Simulation summary

* rutile TiO2 with 2 Y for Ti and 1 O vacancy in 16 formula units, lowest arrangement found, stress-free, space group P1, the ideal rutile cell's axes a ≤ b, single domain at 0 K and fixed strain: PBEsol (remark: the same calculation in r2SCAN+rVV10 missed its lab check; the rutile cell is partly reconstructed; the rutile cell can't hold a distortion that may lower it; the field probably drives it into or near another form; the cell is polar, so this may be a frozen ferroelectric's response; undoped rutile TiO2 comes out much too soft) permittivity between fields of ±1 MV/cm (along c) 206, polarization induced by 1 MV/cm (along c, in the stiffer sense) 10.29 μC/cm², energy density stored at 1 MV/cm (along c, in the stiffer sense) 4.97 J/cm³, polarization induced by 1 MV/cm (along c, in the softer sense) 25.98 μC/cm², energy density stored at 1 MV/cm (along c, in the softer sense) 13.27 J/cm³
* RP Sr5Ti4O13, (001) film at -1% biaxial strain, space group Ccce, the ideal Ruddlesden-Popper cell's axes a ≤ b, single domain at 0 K and fixed strain: LDA (remark: the same calculation in r2SCAN+rVV10 missed its lab check) permittivity between fields of ±1 MV/cm (normal to the film) 51.5, polarization induced by 1 MV/cm (normal to the film) 4.47 μC/cm², energy density stored at 1 MV/cm (normal to the film) 2.23 J/cm³
* CaHfO3 (perovskite), monodomain P21/c phase under (111) epitaxial strain of 0%, referred to pseudocubic axes a ≤ b ≤ c, fixed-strain response at 0 K: PBEsol (remark: not checked against measurements) permittivity between fields of ±1 MV/cm (normal to the film) 32.3, polarization induced by 1 MV/cm (normal to the film) 2.77 μC/cm², energy density stored at 1 MV/cm (normal to the film) 1.38 J/cm³
* perovskite-phase BaTiO3 with Zr occupying 4 of the Ti sites in 8 formula units, one quasi-random cell, stress-free, space group Cc, pseudocubic axes a ≤ b ≤ c, single domain at 0 K and fixed strain: r²SCAN+rVV10 with PBEsol's Born charges and ε∞ (remark: this method missed its lab check; the cell is polar, so this may be a frozen ferroelectric's response) permittivity between fields of ±1 MV/cm (along c) 67.0, polarization induced by 1 MV/cm (along c, in the stiffer sense) 5.21 μC/cm², energy density stored at 1 MV/cm (along c, in the stiffer sense) 2.44 J/cm³, polarization induced by 1 MV/cm (along c, in the softer sense) 6.49 μC/cm², energy density stored at 1 MV/cm (along c, in the softer sense) 3.14 J/cm³
* TiO2 in the rutile structure with Al on 2 of the Ti sites and 1 O site left vacant in 8 formula units, monodomain (110) epilayer, -1% biaxial strain, most stable arrangement identified, sp. gr. Cm, ideal rutile crystal axes a ≤ b, constant-strain conditions at 0 K: r²SCAN+rVV10 with PBEsol's Born charges and ε∞ (remark: this method missed its lab check; undoped rutile TiO2 comes out much too soft) permittivity between fields of ±1 MV/cm (normal to the film) 27.4, polarization induced by 1 MV/cm (normal to the film, in the stiffer sense) 2.23 μC/cm², energy density stored at 1 MV/cm (normal to the film, in the stiffer sense) 1.10 J/cm³
* RP Sr4Ti3O10, (001) film at +0.5% biaxial strain, space group Cmce, the ideal Ruddlesden-Popper cell's axes a ≤ b, single domain at 0 K and fixed strain: LDA (remark: the same calculation in r2SCAN+rVV10 missed its lab check; functionals disagree on whether it's polar; its symmetry isn't settled) permittivity between fields of ±1 MV/cm (normal to the film) 33.9, polarization induced by 1 MV/cm (normal to the film) 2.91 μC/cm², energy density stored at 1 MV/cm (normal to the film) 1.45 J/cm³
* B-doped rutile TiO2 with 1 B replacing Ti and 1 interstitial H per 8 formula units, minimum-energy configuration among those tried, relaxed to σ = 0, SG P1, ideal rutile axes a ≤ b, one domain, 0 K, constant strain: r²SCAN+rVV10 with PBEsol's Born charges and ε∞ (remark: this method missed its lab check; the cell is polar, so this may be a frozen ferroelectric's response; undoped rutile TiO2 comes out much too soft) permittivity between fields of ±1 MV/cm (along b) 87.9, polarization induced by 1 MV/cm (along b, in the stiffer sense) 7.58 μC/cm², energy density stored at 1 MV/cm (along b, in the stiffer sense) 3.79 J/cm³, polarization induced by 1 MV/cm (along b, in the softer sense) 7.81 μC/cm², energy density stored at 1 MV/cm (along b, in the softer sense) 3.94 J/cm³
* perovskite cell of 8 CaTiO3 units with co-substitution of 1 Ti by Ga and 1 O by F, most stable configuration found, fully relaxed, P1 symmetry, pseudocubic a ≤ b ≤ c, clamped single-domain values at 0 K: LDA (remark: the same calculation in r2SCAN+rVV10 missed its lab check; functionals disagree on how polar it is; the cell is polar, so this may be a frozen ferroelectric's response; r2SCAN+rVV10 overestimates undoped CaTiO3's permittivity) permittivity between fields of ±1 MV/cm (along b) 99.8, polarization induced by 1 MV/cm (along b, in the stiffer sense) 8.06 μC/cm², energy density stored at 1 MV/cm (along b, in the stiffer sense) 3.66 J/cm³, polarization induced by 1 MV/cm (along b, in the softer sense) 9.44 μC/cm², energy density stored at 1 MV/cm (along b, in the softer sense) 4.34 J/cm³
* (Y, Ta) co-doped anatase TiO2 (1 Y_Ti + 1 Ta_Ti in 8 f.u.), lowest-energy configuration found, relaxed to zero stress, space group P1, parent anatase axes with a ≤ b, single domain at 0 K and constant strain: PBEsol (remark: the same calculation in r2SCAN+rVV10 missed its lab check; the cell is polar, so this may be a frozen ferroelectric's response) permittivity between fields of ±1 MV/cm (along a) 57.0, polarization induced by 1 MV/cm (along a, in the stiffer sense) 4.95 μC/cm², energy density stored at 1 MV/cm (along a, in the stiffer sense) 2.42 J/cm³, polarization induced by 1 MV/cm (along a, in the softer sense) 4.96 μC/cm², energy density stored at 1 MV/cm (along a, in the softer sense) 2.46 J/cm³
* Ca-doped rutile TiO2 with 1 Ca replacing Ti and 2 interstitial H per 8 formula units, lowest-energy configuration found, relaxed at zero stress, space group Cm, ideal rutile axes a ≤ b, single domain, clamped, 0 K: PBEsol (remark: the same calculation in r2SCAN+rVV10 missed its lab check; undoped rutile TiO2 comes out much too soft) permittivity between fields of ±1 MV/cm (along b) 77.6, polarization induced by 1 MV/cm (along b, in the stiffer sense) 6.29 μC/cm², energy density stored at 1 MV/cm (along b, in the stiffer sense) 3.05 J/cm³, polarization induced by 1 MV/cm (along b, in the softer sense) 7.28 μC/cm², energy density stored at 1 MV/cm (along b, in the softer sense) 3.68 J/cm³
* Be-alloyed rock-salt MgO containing 2 Be in place of Mg per 16 formula units, one quasi-random cell, (111) film at 0% biaxial strain, space group Cm, pseudocubic axes a ≤ b ≤ c, single domain at 0 K and fixed strain: r²SCAN+rVV10 with PBEsol's Born charges and ε∞ (remark: not checked against measurements; r2SCAN+rVV10 misses the rise in permittivity seen in real (Be,Mg)O films) permittivity between fields of ±1 MV/cm (normal to the film) 9.50, polarization induced by 1 MV/cm (normal to the film) 0.75 μC/cm², energy density stored at 1 MV/cm (normal to the film) 0.38 J/cm³
* a (110) superlattice of perovskite SrTiO3 and BaTiO3, 3 and 1 cation planes in turn, stress-free, space group Pm, pseudocubic axes a ≤ b, single domain at 0 K and fixed strain: LDA (remark: the same calculation in r2SCAN+rVV10 missed its lab check; functionals disagree on how polar it is; seems to include a switch that may be irreversible; the cell is polar, so this may be a frozen ferroelectric's response; omits the quantum motion that keeps real SrTiO3 non-polar) permittivity between fields of ±1 MV/cm (normal to the layers) 277, polarization induced by 1 MV/cm (normal to the layers) 24.46 μC/cm², energy density stored at 1 MV/cm (normal to the layers) 4.70 J/cm³
* perovskite cell of 4 SrTiO3 units with co-substitution of 1 Ti by Al and 1 O by F, most stable configuration found, fully relaxed, P4 symmetry, pseudocubic a ≤ b ≤ c, clamped single-domain values at 0 K: LDA (remark: the same calculation in r2SCAN+rVV10 missed its lab check; omits the quantum motion that keeps real SrTiO3 non-polar) permittivity between fields of ±1 MV/cm (along b) 78.4, polarization induced by 1 MV/cm (along b) 6.85 μC/cm², energy density stored at 1 MV/cm (along b) 3.23 J/cm³
* anatase-phase TiO2, (100) film at -1% biaxial strain, space group Imma, the ideal anatase cell's axes, single domain at 0 K and fixed strain: PBEsol (remark: the same calculation in r2SCAN+rVV10 missed its lab check) permittivity between fields of ±1 MV/cm (normal to the film) 71.5, polarization induced by 1 MV/cm (normal to the film) 6.24 μC/cm², energy density stored at 1 MV/cm (normal to the film) 3.10 J/cm³
* LaAlO3 (perovskite), monodomain C2/c phase under (111) epitaxial strain of 0%, referred to pseudocubic axes a ≤ b ≤ c, fixed-strain response at 0 K: PBEsol (remark: not checked against measurements) permittivity between fields of ±1 MV/cm (normal to the film) 25.4, polarization induced by 1 MV/cm (normal to the film) 2.16 μC/cm², energy density stored at 1 MV/cm (normal to the film) 1.08 J/cm³
* rutile TiO2 with 1 Al for Ti and 1 Cl for O in 8 formula units, lowest arrangement found, stress-free, space group Cm, the ideal rutile cell's axes a ≤ b, single domain at 0 K and fixed strain: LDA (remark: the same calculation in r2SCAN+rVV10 missed its lab check; the cell is polar, so this may be a frozen ferroelectric's response; undoped rutile TiO2 comes out much too soft) permittivity between fields of ±1 MV/cm (along c) 93.2, polarization induced by 1 MV/cm (along c, in the stiffer sense) 7.81 μC/cm², energy density stored at 1 MV/cm (along c, in the stiffer sense) 3.80 J/cm³, polarization induced by 1 MV/cm (along c, in the softer sense) 8.52 μC/cm², energy density stored at 1 MV/cm (along c, in the softer sense) 4.24 J/cm³